| Crystal | System | Method | Remark | Result |
|---|---|---|---|---|
| amorphous InGaZnO4 of low density (5.24 g/cm³) | O atom (bonded to 1 Ga and 3 Zn; 2.87 Å from the defect) at an O vacancy holding one H (charge -1; as H on metal; the missing O was bonded to 1 In, 1 Ga and 1 Zn; nearest metals Ga at 1.8 Å, Zn at 2.1 Å, In at 2.3 Å, Zn at 2.9 Å and Zn at 3.2 Å) | HSE06 on r2SCAN geometries | such values missed their lab check; a learned potential made the glass; it may ionize in a larger cell; metals trap two of the electrons, and in HSE06 such forms are almost never as stable as charge +1 | quadrupole coupling C_Q of ¹⁷O -2.75 MHz |
| amorphous mixed oxide of indium, gallium and zinc in the atomic proportions 1:3:2 | O atom (bonded to 1 In and 2 Ga; 3.90 Å from the defect) at interstitial H (charge -1; as a hydroxyl; nearest metals Ga at 2.4 Å, Ga at 2.5 Å, Ga at 2.5 Å, Ga at 2.7 Å and In at 3.3 Å) | r²SCAN | such values missed their lab check; a learned potential made the glass; it may ionize in a larger cell; metals trap two of the electrons, and in HSE06 such forms are almost never as stable as charge +1 | quadrupole coupling C_Q of ¹⁷O 4.27 MHz; field-gradient asymmetry η 0.81 |
| a-InGaO (In:Ga = 1:1) | O atom (bonded to 1 In and 2 Ga at 1.85 to 2.15 Å), sample 2, generated by quenching, no defect introduced | r2SCAN with semicore states | such values missed their lab check; a learned potential made the glass | quadrupole coupling C_Q of ¹⁷O 3.46 MHz |
| amorphous In-Ga-Zn oxide (In:Ga:Zn = 3:1:2) | O atom (of a hydroxyl; neighbours Zn at 1.99 Å (which has 5 O), In at 2.21 Å (6 O), In at 2.45 Å (6 O); H at 0.967 Å; 0.97 Å from the defect) at interstitial H (charge +1; as a hydroxyl; nearest metals Zn at 2.5 Å, Ga at 2.5 Å, In at 2.6 Å, In at 2.8 Å and In at 2.9 Å) | r²SCAN | such values missed their lab check; a learned potential made the glass | quadrupole coupling C_Q of ¹⁷O -6.60 MHz; field-gradient asymmetry η 0.41 |
| a-InZnO (In:Zn = 1:3) | O atom (bonded to 2 In and 2 Zn; 3.10 Å from the defect) at an O vacancy holding one H (charge -1; as H on metal; the missing O was bonded to 1 In and 3 Zn; nearest metals Zn at 2.0 Å, Zn at 2.1 Å, Zn at 2.4 Å, In at 2.5 Å and Zn at 3.1 Å) | LAK on r2SCAN geometries | such values missed their lab check; a learned potential made the glass; it may ionize in a larger cell; metals trap two of the electrons, and in HSE06 such forms are almost never as stable as charge +1; includes a lasting rearrangement of the glass | quadrupole coupling C_Q of ¹⁷O 2.91 MHz |
| amorphous mixed oxide of indium, gallium and zinc in the atomic proportions 2:1:1 | O atom (bonded to 3 In and 1 Zn; 2.67 Å from the defect) at interstitial H (charge -1; as H on metal; nearest metals Zn at 1.6 Å, In at 1.8 Å, In at 3.2 Å, In at 3.4 Å and Ga at 3.5 Å) | LAK on r2SCAN geometries | such values missed their lab check; a learned potential made the glass; usually not the lowest form at this charge; includes a lasting rearrangement of the glass | quadrupole coupling C_Q of ¹⁷O 4.82 MHz |
| amorphous mixed oxide of indium, gallium and zinc in the atomic proportions 1:1:2 | O atom (bonded to 1 In and 3 Zn; 3.85 Å from the defect) at an O vacancy holding one H (charge -1; as H on metal; the missing O was bonded to 1 In and 2 Zn; nearest metals Zn at 1.9 Å, Zn at 2.3 Å, Zn at 2.9 Å, In at 2.9 Å and Zn at 3.3 Å) | LAK on r2SCAN geometries | such values missed their lab check; a learned potential made the glass; it may ionize in a larger cell; metals trap two of the electrons, and in HSE06 such forms are almost never as stable as charge +1; includes a lasting rearrangement of the glass | quadrupole coupling C_Q of ¹⁷O -2.87 MHz |
| amorphous In-Zn oxide (In:Zn = 1:1) | O atom (bonded to 2 In and 2 Zn; to 1 In and 3 Zn without the defect; 3.62 Å from the defect) at interstitial H (charge +1; as a hydroxyl; nearest metals In at 2.3 Å, Zn at 2.5 Å, In at 2.6 Å, In at 2.6 Å and In at 2.9 Å) | r²SCAN | such values missed their lab check; a learned potential made the glass | quadrupole coupling C_Q of ¹⁷O 3.07 MHz; field-gradient asymmetry η 0.45 |
| amorphous mixed oxide of indium, gallium and zinc in the atomic proportions 4:2:3 | O atom (bonded to 2 In and 1 Zn at 1.92 to 2.16 Å), sample 6, generated by quenching, no defect introduced | r2SCAN with semicore states | such values missed their lab check; a learned potential made the glass | quadrupole coupling C_Q of ¹⁷O 5.03 MHz |
| amorphous mixed oxide of indium, gallium and zinc in the atomic proportions 5:1:3 | O atom (bonded to 3 In and 1 Zn; 3.27 Å from the defect) at interstitial H (charge -1; as H on metal; nearest metals Zn at 1.7 Å, In at 2.0 Å, In at 3.0 Å, Zn at 3.1 Å and In at 3.5 Å) | LAK on r2SCAN geometries | such values missed their lab check; a learned potential made the glass; usually not the lowest form at this charge | quadrupole coupling C_Q of ¹⁷O 3.09 MHz |
| amorphous mixed oxide of indium, gallium and zinc in the atomic proportions 10:1:1 | O atom (bonded to 3 In and 1 Zn; 3.24 Å from the defect) at an O vacancy holding one H (charge -1; as H on metal; the missing O was bonded to 4 In; nearest metals In at 2.2 Å, In at 2.4 Å, In at 2.5 Å, In at 2.6 Å and In at 2.6 Å) | HSE06 on r2SCAN geometries | such values missed their lab check; a learned potential made the glass; it may ionize in a larger cell; metals trap two of the electrons, and in HSE06 such forms are almost never as stable as charge +1; the sign means little, as η is near 1 | quadrupole coupling C_Q of ¹⁷O 2.32 MHz |
| amorphous In-Ga-Zn oxide (In:Ga:Zn = 1:4:1) | O atom (bonded to 2 In and 1 Ga; 2.77 Å from the defect) at interstitial H (charge -1; as H on metal; nearest metals In at 1.9 Å, In at 2.0 Å, Zn at 2.8 Å, In at 2.9 Å and Ga at 3.2 Å) | HSE06 on r2SCAN geometries | such values missed their lab check; a learned potential made the glass; usually not the lowest form at this charge | quadrupole coupling C_Q of ¹⁷O 4.53 MHz |